At the r2SCAN+rVV10 with HSE06 band edges level, the W(110)/Al₂O₃(112̄0) (corundum type) interface shows an n-SBH of 2.99 eV. Experiment gives W on Al2O3 a Schottky barrier for electrons of 3.9 eV (film, STM hot-electron injection). At the r²SCAN level, CaCu₂O₂ (space group I4₁/amd, no. 141) shows an in-plane strain for the best match to the Si(001) substrate without symmetry breaking of 3.8 %, a MCIA on the silicon (001) substrate for mismatch up to 2% of 133 Å², an ε_misfit for the best simple lattice match to Si(001) without symmetry breaking of 3.8 % and an in-plane strain for the best simple epitaxial match to the silicon (001) substrate of 3.8 %. At the r²SCAN level, Fe₃In deposited on amorphous Al₂O₃ (remark: a learned potential made the glass) shows a Φm of the separated electrode of 4.29 eV and a rigid work of separation of 0.606 J/m². According to r2SCAN+rVV10, Os(0001) on HfC(001) (rock salt structure) has an interface separation energy of 3.40 J/m², a Wad (capped at 2γ_metal) of 3.40 J/m², a θc of 93.8 deg and an interfacial spacing d of 2.23 Å. At the r2SCAN+rVV10 with HSE06 band edges level, a P3̄m1 Ti₂O(011̄1) contact to I4̄2d ZnSnAs₂(110) (remark: this method failed a lab check: a barrier's change between two metals on one substrate) shows an n-SBH of 0.305 eV and a p-SBH of 0.338 eV. According to r2SCAN+rVV10, monolayer BiOCl on TaN(110) (remark: the sheet didn't stay whole) has an unrelaxed W_sep of 2.55 J/m², a height of the monolayer above the substrate surface of 2.33 Å, a WF of the contact of 4.32 eV and a shift of the vacuum level caused by the 2D overlayer of 0.146 eV. According to r2SCAN+rVV10 with HSE06 band edges, P4/mmm NbRu(101) on I4/mmm Ca4Bi2O(001) (remark: this method failed a lab check: a barrier's change between two metals on one substrate) has an n-SBH of 0.783 eV and a p-SBH of 0.140 eV. According to r²SCAN, the Os/CdS(101̄0) contact has a specific interface energy γi of 1.95 J/m². According to r2SCAN+rVV10, Fm3̄m Al(111) on top of Pnma Sn₂S₃(001) (remark: this method failed a lab check: work of separation) has a work of separation per unit area of 1.04 J/m². According to r2SCAN+rVV10, P6/mmm YSi₂(112̄0) on top of R3̄m Ge₄As₂Te₇(0001) (remark: this method failed a lab check: work of separation) has a work of separation per unit area of 0.606 J/m². At the r2SCAN+rVV10 level, Fm3̄m Au(111) on top of Fm3̄m HoN(100) shows a minimum interfacial distance of 2.37 Å and an interface dipole potential of 2.15 eV. At the r2SCAN+rVV10 with HSE06 band edges level, Pa3̄ MgSe₂(100)/Fm3̄m PbTe(100) shows a barrier height for holes going from the film to the substrate of -0.873 eV and a barrier height for electrons going from the substrate to the film of 1.41 eV. According to r2SCAN+rVV10, Ta(110) on LiF(001) (rock salt structure) (remark: this method failed a lab check: a work of adhesion's change between two substrates) has an interface separation energy of 0.310 J/m², a Wad (capped at 2γ_metal) of 0.311 J/m² and a θc of 153 deg. According to r²SCAN, Zr₂CuGa₃ (space group Cm, no. 8) has a compression modulus of 128 GPa. According to r2SCAN+rVV10 with HSE06 band edges, F4̄3m CdSe(100)/P4/nmm AcOBr(001) has a barrier height for holes going from the film to the substrate of 1.60 eV and a barrier height for electrons going from the substrate to the film of -2.19 eV. At the r2SCAN+rVV10 level, Fm3̄m HfN(100) on top of F4̄3m GaP(110) shows a minimum interfacial distance of 2.55 Å and an interface dipole potential of -2.85 eV. According to r2SCAN+rVV10 with HSE06 band edges, a P6₃/mmc NbSe₂(0001) contact to Fm3̄m BaF₂(110) (remark: this method failed a lab check: a barrier's change between two metals on one substrate) has an n-SBH of 6.11 eV and a p-SBH of 2.72 eV. According to r2SCAN+rVV10, I4/mmm Mn₂Au(001) on top of Pnma P₂O₅(100) has a minimum interfacial distance of 2.61 Å and an interface dipole potential of 0.212 eV. According to r2SCAN+rVV10, Pm3̄m LaSn₃(110) on top of P6₃/mmc Ru(101̄1) has a work of separation per unit area of 3.25 J/m², a minimum interfacial distance of 2.61 Å and a CPD of -0.721 eV. At the r²SCAN level, the (010) surface of KBaHg₆ (space group Amm2, no. 38) shows a specific surface energy of 0.37 J/m². According to r2SCAN+rVV10, C2/m PaOBr3(001) on F-43m InP(110) has a work of separation per unit area of 0.156 J/m², a minimum interfacial distance of 3.05 Å and an interface dipole potential of 0.265 eV. According to r2SCAN+rVV10 with HSE06 band edges, P6₃/mmc WSe₂(0001)/Fd3̄m Ge(100) has a barrier height for holes going from the film to the substrate of -0.955 eV and a barrier height for electrons going from the substrate to the film of -0.210 eV. According to r2SCAN+rVV10 with HSE06 band edges, Pc Ag₂ZnSiO₄(010)/Fdd2 PtF₄(110) has a barrier height for holes going from the film to the substrate of 1.26 eV and a barrier height for electrons going from the substrate to the film of 0.134 eV. According to HSE06 with r2SCAN's spin-orbit shift, SnO on ZrNI has a computed Eg(bottom layer) of 1.17 eV and a computed Eg(top layer) of 3.96 eV.